DFT results

- Sn4CuRhCa2 (Amm2): r2SCAN meta-GGA single-crystal elastic constant C11 104 GPa, single-crystal elastic constant C12 68.5 GPa, single-crystal elastic constant C13 33.8 GPa, single-crystal elastic constant C22 123 GPa, single-crystal elastic constant C23 38.6 GPa, single-crystal elastic constant C33 86.0 GPa
- NaNiPaTe3 (P21/m): r2SCAN+rVV10 magnitude of the Ni spin magnetic moment with spin-orbit coupling 0.10 μ_B, magnitude of the Pa spin magnetic moment with spin-orbit coupling 0.18 μ_B, net spin magnetic moment including spin–orbit interaction 0.12 μB per formula unit
- TlNiS2O8 (C2/m): r2SCAN+U NN S–O separation 1.45 Å, NN Ni–O separation 1.97 Å, NN Tl–O separation 2.93 Å
- C2H10Co2F4N2O6P2 (C2/c): r2SCAN+rVV10 shifted to the HSE06 gap lowest photon energy with direct absorption coefficient α_dir ≥ 1 μm⁻¹ 4.90 eV, calculated blueshift of the absorption onset from the bandgap 0.00 eV, lowest photon energy with direct absorption coefficient α_dir ≥ 10 μm⁻¹ 8.87 eV, absorption coefficient at 589 nm from direct transitions 0.00 per μm, ideal solar cell efficiency η (thickness L = 0.5 μm, direct absorption) 0.0 %